| Compound | System | Functional | Remark | Result |
|---|---|---|---|---|
| (101) surface of α-cristobalite SiO2 with 4.9 Q³ silanols per nm² | reaction O-Ga(NMe2)2* + NH3 → O-Ga(NH2)(NMe2)* + HNMe2 (co-reactant's ligand exchange; following O-H* + Ga(NMe2)3 → O-Ga(NMe2)2* + HNMe2; the grafted Ga is bonded to one O and one OH of the surface), 1.63 nm² cell | RPBE//r2SCAN+rVV10 | not checked against measurements; includes a rearrangement of the surface | adsorption energy before reaction (negative if bound) -0.54 eV |
| Ge(100)-(2×1), with one OH and one H on each dimer, and every OH on the same side of the row | reaction O-H* + AlMe2(OiPr) → O-AlMe(OiPr)* + CH4 (first ligand exchange), 1.28 nm² cell | RPBE//r2SCAN+rVV10 | not checked against measurements | adsorption energy before reaction (negative if bound) -0.35 eV; reaction energy (from the separated reactants to the separated products) -1.19 eV; reaction energy (from the separated reactants to the separated products, at the best site found) -1.72 eV; reaction energy (from the separated reactants to the adsorbed products, before desorption) -1.02 eV; desorption energy of the gaseous product -0.16 eV |
| otherwise H-covered Si(110) | reaction Si2H6(g) → Si2H5* + H* (dissociative adsorption) at two top atoms that face each other across a trough (bare Si and bare Si), 1.25 nm² cell | rev-vdW-DF2//r2SCAN+rVV10 | not checked against measurements | adsorption energy before reaction (negative if bound) -0.28 eV; reaction energy (from the separated reactants to the product) -2.45 eV |